crystal & symmetry & theory & least direct gap by evGW0 [eV] & lab value \\
\hline
titanite-type CaSi2O5 & C2/c & evGW0 from r2SCAN & 8.96 & - \\
(H$_3$O)Br & R3m & evGW0 from r2SCAN & 7.84 & - \\
hexagonal InGaO3 & P63/mmc & evGW0 from r2SCAN & 4.12 & InGaO3 (β-Ga2O3 type, C2/m): band gap = 3.3 eV (approximate) \\
NaScB$_2$O$_5$ & P2$_1$/c & evGW0 from r2SCAN & 9.18 & - \\
Ca4O3(OH)2 & P-3m1 & evGW0 from r2SCAN & 7.26 & - \\
potassium magnesium indium chloride (KMg$_2$InCl$_6$) & P4/mmm & evGW0 from r2SCAN & 6.87 & - \\
sodium magnesium chloride (Na$_2$MgCl$_4$) & Pbam & evGW0 from r2SCAN & 8.65 & - \\
alpha-HfNI & - & evGW0 from PBE & 3.31 & - \\
lithium scandium oxide (LiScO$_2$) & I4$_1$/amd & evGW0 from r2SCAN & 7.25 & - \\
potassium magnesium chloride (K$_2$MgCl$_4$) & I4/mmm & evGW0 from r2SCAN & 8.86 & - \\